Calculated properties

Formula	System	Theory	Remark	Hirshfeld moment of Pb [μB]	Net spin moment [μB]
one Pb atom on free-standing monolayer 1H-MoTe2 with O in place of one Te of the upper face	at the transition state for passing through	r2SCAN+rVV10	the spin state depends on the k-mesh; the saddle is unconfirmed	0.02	0.0
one lead atom on an unsupported 1T-phase ZrS2 monolayer with one sulfur vacancy on the upper side	where it lands from above	r2SCAN+rVV10	the spin state depends on the k-mesh	0.01	2